{"compound": "SrNi2ZnF8", "space_group": "Cmmm", "system": "(100) face, 10.2-Å-thick slab", "method": "r2SCAN+rVV10", "CBM depth below vacuum [eV]": 5.42}
{"compound": "tetragonal hafnium oxide", "system": "(100) face, 8.9-Å-thick slab", "measured": "HfO2 (phase not stated): electron affinity = 2.7 eV", "method": "optB88-vdW", "CBM depth below vacuum [eV]": 2.20}
{"compound": "Pb4SnSe4Te", "space_group": "Cm", "system": "(010) face, 4.3-Å-thick slab", "method": "r2SCAN", "CBM depth below vacuum [eV]": 3.21}
{"compound": "ScTaO4", "space_group": "P2/m", "system": "sheet, 3 layers", "method": "r2SCAN", "CBM depth below vacuum [eV]": 4.33}
{"compound": "nickel molybdate", "space_group": "Cmcm", "system": "(110) face, 4.7-Å-thick slab", "method": "r2SCAN+rVV10", "CBM depth below vacuum [eV]": 5.63}
{"compound": "BaCrS2", "space_group": "P4/nmm", "system": "(100) surface, 4.5 Å film", "method": "HISS", "remark": "doubtful", "CBM depth below vacuum [eV]": 2.48}
{"compound": "rhombohedral KO3I", "space_group": "R3m", "system": "(11-20) face, 9.2-Å-thick slab", "method": "r2SCAN", "CBM depth below vacuum [eV]": 2.75}
{"compound": "BaSrCdAs2", "space_group": "Cmc21", "system": "(110) face, 8.7-Å-thick slab", "method": "MS-PBEl", "CBM depth below vacuum [eV]": 1.77}
{"compound": "Ga2GeTe", "space_group": "I-42d", "system": "(110) face, 16.8-Å-thick slab", "method": "HISS", "CBM depth below vacuum [eV]": 3.81}
{"compound": "CaRu2O6", "space_group": "P-31m", "system": "(11-20) surface, 5.2 Å film", "method": "SCAN+rVV10", "CBM depth below vacuum [eV]": 4.58}
{"compound": "BaCuBSe3", "space_group": "C2/m", "system": "(001) face, 7.1-Å-thick slab", "method": "PBEsol", "CBM depth below vacuum [eV]": 3.44}
{"compound": "FeTi2O5", "space_group": "Cmcm", "system": "(001) surface, 10.0 Å film", "method": "PBEsol", "CBM depth below vacuum [eV]": 3.66}